H₃Cl₃O₂ [Cm]
functional: r2SCAN+D4
volume: 17.5 Å³/atom